the gas-phase dissociative electron attachment e⁻ + HfCl(NH2) → HfCl⁻ + NH2
functional: r2SCAN-D4//ωB97X-D3(BJ)
remark: not checked against measurements; the spin-orbit correction may lower a closed shell slightly too much
minimum energy thermochemically required for the reaction at 0 K: 3.95 eV

the gas-phase dissociative electron attachment e⁻ + Fe(O2CH) → Fe + O2CH⁻
functional: CCSD(T)//ωB97X-D3(BJ)
remark: not checked against measurements; a ground state's spin is unsure
minimum energy thermochemically required for the reaction at 0 K: 0.36 eV

gas-phase ion-pair formation e⁻ + GaCl2(dmp) → GaCl2⁻ + dmp⁺ (rearranged) + e⁻, dmp: 3-dimethylaminopropyl
functional: r2SCAN-D4//ωB97X-D3(BJ)
remark: not checked against measurements
minimum energy thermochemically required for the reaction at 0 K: 6.09 eV

electron-impact ion-pair formation from gas-phase IrH₂F₂ giving IrHF₂⁺ and H⁻
functional: ωB97M-V//ωB97X-D3(BJ)
remark: not checked against measurements
minimum energy thermochemically required for the reaction at 0 K: 12.20 eV